Computed values

crystal; space group; method; formation energy [eV/atom]; experimental value
La2ScAlO6; R-3; r2SCAN; -3.71; -
monoclinic MgSiO3; C2/m; PBE; -2.75; MgSiO3 (Pbca): formation enthalpy -3.2037 eV/atom (298 K)